## Ni<sub>2</sub>Al<sub>3</sub> (space group P-3m1), randomly distributed Cl_Ni substitutional defects, concentration 15% on the nickel sublattice, 6.0 per 100 sites overall
DFT-PBEsol results
remark: the lattice partly rebuilt itself on relaxing
minimum interatomic distance r<sub>min</sub> for Cl-Cl pairs: 2.88 Å
d<sub>min</sub>(Cl–Ni): 2.34 Å
d<sub>min</sub>(Cl–Al): 2.16 Å
minimum interatomic distance r<sub>min</sub> for Ni-Ni pairs: 2.56 Å
d<sub>min</sub>(Ni–Al): 2.24 Å
minimum interatomic distance r<sub>min</sub> for Al-Al pairs: 2.44 Å